DFT results

| Compound | Symmetry | Case | Method | Remark | Result |
|---|---|---|---|---|---|
| K2CrOCl5 | Cm | - | DFT-PBEsol | doubtful | hole effective mass (harmonic mean over directions) 7.348 m_e |
| In2AlGaTe4 | I-42m | - | DFT-r2SCAN | - | minimum optical phonon frequency ω_min at the Γ point (imaginary modes negative) -34.47 cm^-1 |
| RuAl7 | Pmmm | - | DFT (LDA) | - | DOS within ~0.2 eV of EF 0.401 states/eV per atom |
| Rb2PdOSe | Imm2 | strained +3.6% in shear between [010] and [001] | DFT-HSE06 | without LO-TO splitting | top zone-centre optical mode 423 cm^-1 |
| OsTlOCl4 | C2/m | +2% (100) biaxial strain | HISS | - | calculated Eg 0.0 eV |
| Fr2RbBiH5F | I4mm | - | DFT-PBEsol | doubtful: the cell and its end members may not have kept one structure | mixing enthalpy with respect to Fm-3m Fr2RbBiF6 and Fm-3m Fr2RbBiH6 -12.65 meV per atom |
| Sr3GeO | Imma | - | DFT-HSE06 | - | calculated Eg 0.6 eV |
| TaW2B6 | R-3m | -1.5% axial strain in the [11-20] direction | DFT-HSE06 | - | cell volume per atom 9 Å3/atom |
| CaMgSeS | Amm2 | -2.4% axial strain in the [010] direction | MACE-MPA-0 (machine-learned potential) | - | cell volume per atom 24 Å3/atom |
| RbGaBr3 | C2/m | - | DFT-PBEsol | - | cell volume per atom 36 Å3/atom |
| Na3Mg2BiO6 | C2/m | - | DFT-PBEsol | - | bulk modulus B 93 GPa |
| Y3NbRu4 | P4/mmm | - | DFT-HSE06 | without LO-TO splitting | top zone-centre optical mode 271 cm^-1 |